{"formula": "Si(100)-2×1 slab with one OH on every dimer atom on one side of the row and one H on every dimer atom on the other", "case": "reaction O-H* + InMe3 → O-InMe2* + CH4 (first ligand exchange), in-plane supercell area of 1.18 nm²", "xc": "transition-state theory on RPBE//r2SCAN+rVV10", "remark": "r2SCAN+rVV10 missed its lab check on barriers", "lg(r/s⁻¹) per vacant site for reaction from the gas phase at 100 °C and 1 Torr": -6.8, "lg(r/s⁻¹) per vacant site for reaction from the gas phase at 200 °C and 1 Torr": -5.2, "lg(r/s⁻¹) per vacant site for reaction from the gas phase at 300 °C and 1 Torr": -4.2, "lg(r/s⁻¹) per vacant site for reaction from the gas phase at 400 °C and 1 Torr": -3.4}